TiSnO3 (P2_1/m) by r2SCAN+rVV10 shifted to the HSE06 gap → RI (long-wavelength limit) 2.31, high-frequency dielectric constant 5.34, 589 nm refractive index 2.42, zero-frequency electronic birefringence Δn(0) 0.155, birefringence Δn at 589 nm 0.192, Abbe number 15
Sc5Zn24 (I-43m) by r2SCAN → wavelength at the reflectance minimum 540 nm, minimum reflectance of the dip 58 %